Calculated properties

Ag2HfO3 (P6_3, #173) | r²SCAN | net magnetic moment 0.0 μB per atom
NaCl-type thorium monocarbide | r²SCAN, Reuss's bound at 300 K | Reuss bulk modulus at 300 K by r2SCAN 135.7 GPa [measured: bulk modulus 109 GPa]
CdTh5Se4 (Cmcm, #63) | HSE | theoretical band gap 0.0 eV
NaGaS2 (I-42d, #122) | r²SCAN | theoretical band gap 3.3 eV
BaAg2Se2 (I4_1/amd, #141) | r²SCAN | net magnetic moment 0.0 μB per atom
MoMn3AlAs4 (Pm, #6) | r²SCAN+rVV10 | volume 18 Å³ per atom
Sr6ZrTi3Tc2O18 (P2_1/c, #14) | r²SCAN+U | volume 12 Å³ per atom
Ca3Ag4Au3 (Pnma) | r²SCAN | volume 22 Å³ per atom